Calculated properties

Crystal  Symmetry  Case  Functional  Remark  εs  experiment
Mg₂SiO₄  #164  +2.4% axial strain in the [1-100] direction  DFT-PBEsol  -  8.5  unstrained Mg2SiO4 (forsterite, Pnma): static permittivity 6.2 (298 K)
AgHfPO5  C2/c  -  DFT (r2SCAN)  -  15.6  -
PoAlGaTe₄  #82  -  r²SCAN+D4  -  17.2  -
NaTaO₂  #194  -  DFT (r2SCAN)  -  10.2  -
wurtzite-derived ZnSiN₂  -  applied [001]–[100] shear of +1.8%  DFT (r2SCAN)  -  9.4  -
CsMg₄PAs₂  #123  -  r²SCAN+D3(BJ)  -  11.6  -
CdHfO₃  #148  -  DFT (r2SCAN)  -  15.2  -
Lu2OSeF2  R-3m  -2% biaxial strain in the (11-20) plane  DFT (r2SCAN)  -  13.9  -
rock-salt MgSe  Fm-3m  +3.6% uniaxial strain along [001]  DFT (LDA)  -  21.7  -
LaLiOSe  #129  -  DFT-PBEsol  -  17.1  -
Zn₄InGaO₇  #194  ε = +3% along [1-100], all other strain components zero  DFT (r2SCAN)  -  10.8  -
InGa₂Al₂N₅  #160  -  DFT-PBEsol  doubtful  10.5  -
CaOF  C2/m  -  r²SCAN+D3(BJ)  -  7.5  -
LiLa₂AuO₂Se₂  #115  +2.4% (001) biaxial strain  DFT-PBEsol  doubtful  24.6  -
zinc-blende CdS  F-43m  +2.25% shear strain between [001] and [110]  DFT (r2SCAN)  -  9.1  unstrained CdS (P63mc): static permittivity 9.12
SiO₂  #72  ε = -3.6% along [100], all other strain components zero  DFT-PBEsol  -  4.7  unstrained SiO2 (phase not stated): static permittivity 3.9
ZnTiO3  Cmc21  -1.5% uniaxial strain along [010]  DFT-PBEsol  -  90.9  unstrained ZnTiO3 (ilmenite, R-3): static permittivity 19 (ceramic, microwave, 10 GHz)
Li2CaMgBr4Cl2  P1  -  DFT (r2SCAN)  -  8.6  -
Cs₂KAt₃  #164  -  DFT-PBEsol  -  5.8  -
B-V₂O₅  #15  +4.5% (010) biaxial strain  DFT-PBEsol  -  122.1  unstrained V2O5 (Pmmn): static permittivity 13.84
YInS₃  #161  -  DFT (r2SCAN)  -  18.0  -
KN₃  #166  applied [1-100]–[11-20] shear of +6.75%  DFT (r2SCAN)  -  4.2  unstrained KN3 (I4/mcm): static permittivity 6.9
HfSi₅C₆  #146  (0001)-plane biaxial strain: +3%, cell clamped out of plane  DFT (r2SCAN)  -  13.9  -
BeZnTe₂  #115  -  DFT (r2SCAN)  -  9.4  -